Computed values

MoSeTe (space group No. 11), 2D sheet, 3-layer by DFT-LDA → theoretical bandgap 0.00 eV
cubic spinel zinc thioaluminate by HSEsol → theoretical max. energy gap near EF 3.342 eV, theoretical gap between the highest occupied and lowest unoccupied levels 3.342 eV [experiment: band gap 3.42 eV (spinel)]
SrAg4PbO4 (space group No. 5), P_O center (3-fold site), 1/12 substitution by r2SCAN+rVV10 (remark: doubtful: it includes the strain energy of another functional's geometry) → ΔE_sub 2.95 eV
tetragonal scheelite BiVO4 (space group I41/a), (001) surface, 11.6 Å film by DFT (PBEsol) → surface formation energy 0.40 J/m^2
zinc-blende gallium antimonide, Zn_Ga center, 1/16 substitution by DFT (r2SCAN) → ΔE_sub 0.26 eV
AgInSSe (space group No. 160), (11-20)-oriented surface, 3.8-Å-thick slab by PET-MAD-S 1.6 (machine-learned potential) → surface formation energy 0.21 J/m^2
InBiGaAlSb4 (space group No. 82), (100)-oriented surface, 12.8-Å-thick slab by DFT (r2SCAN) → theoretical minimum direct band gap 0.741 eV
Ga4AlAs5 (space group No. 82), (100)-oriented surface, 9.0-Å-thick slab by PET-OMat-S (machine-learned potential) → surface formation energy 0.84 J/m^2
SnGeBi2Te5 (space group No. 1) by DFT (PBEsol) → volume per atom 32.3 A^3/atom
AgCu2Sn (space group No. 187), Ge_Sn center, 1/8 substitution by DFT-LDA → density of states within about 0.4 eV of the Fermi energy 0.415 states/eV per atom
YSc2N3 (space group No. 71), (010)-oriented surface, 9.4-Å-thick slab by revPBE (remark: doubtful: it includes the strain energy of another functional's geometry) → surface formation energy 1.00 J/m^2
SnSiO4 (space group No. 65) by PBE0 → theoretical max. energy gap near EF 4.902 eV, theoretical gap between the highest occupied and lowest unoccupied levels 4.902 eV
HfZrS4 (space group No. 12), 2D sheet, 2-layer by PBE0@PBE → EA 4.54 eV
MgLa6Pb (space group P1) by PW91 → density of states within about 0.4 eV of the Fermi energy 1.309 states/eV per atom
PtCu4, (001) film, about 13 Å thick ({110} on the underlying cubic axes), with Ag for the outermost Cu by DFT (PBE) → mean distance to the closest neighbouring atom 2.614 angstrom, out-of-plane distance between the outermost atoms 12.39 angstrom, distance from a substituted site to the nearest host atom in the film 2.718 angstrom
WMoSe2Te2 (space group No. 156) by PBE+D3(BJ) → unit-cell edge length a 3.387 angstrom, unit cell dimension c 13.21 angstrom